formula  symmetry  case  theory  remark  result
Na₂CdGeSe₂Te₂  Fmm2  -  SevenNet-0 (machine-learned potential)  without LO-TO splitting  top optical phonon 238 cm-1
C₅H₇N₁₁O₆  P-1  at a pressure of 4 GPa  DD-r2SCANH  -  calculated band gap 4.03 eV
quaternary Heusler MnFeCoGa  -  (001)-plane biaxial strain: +0.75%  r²SCAN  -  volume 11.9 Å³/atom
FeSb₂O₆  P-31m  -  PET-OMat-S (machine-learned potential)  -  bulk modulus 114 GPa
gupeiite (triiron silicide)  -  -  GGA-PBEsol  -  bulk modulus 228 GPa
indium niobate  P2/c  (001)-plane biaxial strain: +2%  DD-RSH-CAM  -  calculated band gap 5.70 eV
wolframite-type gallium tantalate  -  -  SevenNet-l3i5 (machine-learned potential)  -  volume 11.0 Å³/atom
TiN  P63/mmc  at 1.5 GPa  MS0  doubtful  mean Fermi velocity 4.032 10⁵ m/s
potassium titanium telluride (KTiTe₂)  R3m  -  PET-OMat-S (machine-learned potential)  -  shear modulus (Hill average) 18.59 GPa; Young's modulus (Hill average) 46.99 GPa; elastic constant C11 56.61 GPa; elastic constant C12 19.14 GPa; elastic constant C13 21.65 GPa; elastic constant C33 60.59 GPa
Nd-Pt-Zn compound NdPt₂Zn₃  P6/mmm  -  PBEsol+SOC  -  net moment 0.58 μB/atom
Co4NiVS8  R3m  +3% biaxial strain in the (0001) plane, other dimensions held  HSE06  doubtful  largest spin moment on one atom 2.503 μB
potassium barium iridium oxide (K₂BaIrO₄)  I-4m2  -  LDA  -  net moment 0.00 μB/atom
Li4Bi2Al2Se3S5  P1  -  r²SCAN  -  hole mass (harmonic mean over directions) 0.949 m_e
CaCoF5  Immm  -  GGA-PBEsol  doubtful: it relaxed to a cell whose proportions differ from the given one's by over 8%  energy of formation -2.68 eV/atom
FeSCl7  P1  -  vdW-DF2  doubtful: it includes the strain energy of another functional's geometry  energy of formation -0.63 eV/atom
manganese cobalt boride (MnCoB₂)  Pmc2₁  at a pressure of 8 GPa  GGA-PBEsol  -  calculated band gap 0.00 eV
lithium niobium nitride (LiNbN₂)  R-3m  -  r²SCAN  -  energy of formation -0.91 eV/atom
Zr-Bi-Sn compound Zr₃Bi₂Sn  Cmcm  -  GGA-PBEsol  -  elastic Debye temperature 247.2 K
ScSbSe₃  -  nanosheet  LDA  -  lowest optical phonon at the zone centre (negative if imaginary) 60.76 cm⁻¹
indium yttrium aluminum nitride (InYAl₂N₄)  P3m1  (0001)-plane biaxial strain: +3%  GGA-PBEsol  -  energy relative to the unstrained cell 15.78 meV/atom; mean in-plane stress, positive in tension 5.980 GPa
zircon-type yttrium orthovanadate  -  (100)-plane biaxial strain: +2%  SCAN  -  mean electron mass 1.18 m_e
niobium molybdenum rhenium selenide (Nb₂MoReSe₈)  P3m1  -  SCAN+rVV10  -  density of states within about 0.4 eV of the Fermi level 0.496 states/eV per atom
Co5Ga4Al  P4/mmm  -0.75% uniaxial strain along [110]  r2SCAN+rVV10  -  volume 11.3 Å³/atom
Cu-Bi compound Cu₃Bi  I4/mmm  -  r²SCAN  -  density 10.56 g/cm³; mean distance to the nearest neighbour 2.810 Å; lattice constant a 3.981 Å; lattice constant c 7.932 Å; shortest distance from Bi to another atom 2.810 Å